| Compound | Symmetry | Case | Method | Remark | Lowest principal elastic dipole moment at charge -1 and EF = Ev (positive sign: defect expands the lattice) [eV] | Middle eigenvalue of the elastic dipole tensor, charge state -1, EF at the valence band maximum (positive for lattice expansion) [eV] | Maximum eigenvalue of the elastic dipole tensor Pij for q = -1 and EF = E_VBM (positive = expansive) [eV] |
|---|---|---|---|---|---|---|---|
| monoclinic hafnium dioxide | P21/c, No. 14 | La_{Hf}-Ta_{Hf} associate, in its lowest form at each charge | DD-r2SCAN | the supercell may bias an open shell's anisotropy; not checked against measurements | 11.8 | 17.3 | 22.7 |